Computed values

At the LDA level, ZrTaTe4 (P-3m1) (under uniaxial strain of +1.5% in the [11-20] direction, other dimensions fixed) shows a D(E) averaged from about 0.2 eV below to about 0.2 eV above E_F of 0.550 states/eV per atom, an energy relative to the unstrained structure of 1.675 meV atom⁻¹ and a uniaxial stress (tension positive) of 1.503 GPa.
At the PBE level, Fe2PtNi (P2/m) shows a D(E) averaged from about 0.2 eV below to about 0.2 eV above E_F of 0.888 states/eV per atom, a mean Fermi speed of 3.091 10⁵ m/s, a spin polarisation of the electronic states near the Fermi level of -58.69 % and a largest local spin magnetic moment μ_spin of 2.812 μ_B.
According to GFN1-xTB (tight binding), Si7C (Amm2) (-3.6% (001) biaxial strain, out-of-plane dimension fixed) has a D(E) averaged from about 0.2 eV below to about 0.2 eV above E_F of 0.159 states/eV per atom, an energy relative to the unstrained structure of 35.24 meV atom⁻¹ and an avg. in-plane stress (+ = tension) of -9.012 GPa.
At the PBE level, InAlSb2 (Cm) (+1% biaxial strain in the (100) plane, other dimensions held) shows a D(E) averaged from about 0.2 eV below to about 0.2 eV above E_F of 0.451 states/eV per atom, an energy relative to the unstrained structure of 1.595 meV atom⁻¹ and an avg. in-plane stress (+ = tension) of 1.131 GPa.
At the LDA level, Ti5CN4 (Immm) (uniaxial strain ε = -2.4% along [001]) shows a D(E) averaged from about 0.2 eV below to about 0.2 eV above E_F of 0.376 states/eV per atom.
According to PBE, Cu3Au-type Pt3Cd has a D(E) averaged from about 0.2 eV below to about 0.2 eV above E_F of 1.024 states/eV per atom, a VRH shear modulus G of 53.08 GPa, a Young's modulus (Voigt–Reuss–Hill average) of 145.7 GPa, a second-order elastic constant C11 of 234.7 GPa, a second-order elastic constant C12 of 167.7 GPa and a second-order elastic constant C44 of 72.23 GPa.
At the r²SCAN+rVV10 level, PdS2 (P63/mmc) (remark: doubtful) shows a D(E) averaged from about 0.2 eV below to about 0.2 eV above E_F of 0.282 states/eV per atom.
At the PW91 level, W4MoN5 (Cm) shows a D(E) averaged from about 0.2 eV below to about 0.2 eV above E_F of 0.533 states/eV per atom.
According to PBE, Hf2Si3C4Ge (R3m) (-1.5% biaxial strain in the (0001) plane) has a D(E) averaged from about 0.2 eV below to about 0.2 eV above E_F of 0.182 states/eV per atom.
According to PBE, LaCeH6 (R-3m) (+1.5% biaxial strain in the (11-20) plane) (remark: doubtful) has a D(E) averaged from about 0.2 eV below to about 0.2 eV above E_F of 0.887 states/eV per atom.
According to LDA, BiVS4 (P2/m) (ε_biax = +1% in the (100) plane) has a D(E) averaged from about 0.2 eV below to about 0.2 eV above E_F of 0.368 states/eV per atom.
According to PBE, HfAuGa (P-6m2) has a D(E) averaged from about 0.2 eV below to about 0.2 eV above E_F of 0.502 states/eV per atom.